DFT results

We ran r2SCAN meta-GGA on BaCaLa (1 0 0) (space group P4/nmm) (slab thickness = 5.9 Å) and found that its workfunction is 2.60 eV. We ran DFT (PBEsol) on ordered Ta0.8Nb0.2 (0 0 1) (space group I4/m) (slab thickness = 8.2 Å) and found that its workfunction is 3.82 eV. When FeAlGe (0 0 1) (space group P4/nmm) (slab thickness = 5.5 Å) is calculated with r2SCAN meta-GGA, the workfunction is 4.02 eV. When Sc3As2 (0 1 0) (space group Pnma) (slab thickness = 7.7 Å) is calculated with r2SCAN+D3(BJ), the workfunction is 3.50 eV.